First-principles data

1. Mo segregated to the coincidence interface between Ru(0001) and O-terminated alpha-quartz SiO$_2$(0001), most stable site, solute coverage 1 atom per 0.82 nm², 13:4 coincidence cell, 13.9° rotation, SiO$_2$ strained -0.9% and -0.9%: r²SCAN (remark: an idealized interface, with no sites tried inside the SiO2) closest Mo-O separation at the solute atom 2.06 Å, closest Mo-Ru separation at the solute atom 2.55 Å, Bader charge on the Mo solute atom 1.21 e, molybdenum solute atomic volume from Voronoi analysis 13.7 Å³